DFT results

Q: What does r2SCAN give for NiCo2Ge2 in Pmma (remark: doubtful: it includes the strain energy of another functional's geometry)?
A: The formation enthalpy is -0.14 eV per atom.

Task: estimate the r2SCAN result for Zn2Ni4HfGe in P4/mmm.
Answer: formation enthalpy -0.29 eV per atom

Task: estimate the PBEsol result for V2ZrN in Cmmm.
Answer: formation enthalpy -0.84 eV per atom

Task: estimate the PET-OMat-S (machine-learned potential) result for Pd3ScZn2 in P4/mmm.
Answer: formation enthalpy -0.69 eV per atom

Task: estimate the MACE-MPA-0 (machine-learned potential) result for PtSn3S3Se5 in P3m1 (remark: doubtful: it includes the strain energy of another functional's geometry).
Answer: formation enthalpy -0.35 eV per atom

Q: What does LDA give for PdTeBr in C2/m (remark: doubtful: it includes the strain energy of another functional's geometry)?
A: The formation enthalpy is -0.46 eV per atom.

Task: estimate the r2SCAN+D3(BJ) result for La2CF2 in R-3m.
Answer: formation enthalpy -2.52 eV per atom

Task: estimate the WC result for Al2MoC2 in P-6m2 (remark: doubtful: it includes the strain energy of another functional's geometry).
Answer: formation enthalpy 0.17 eV per atom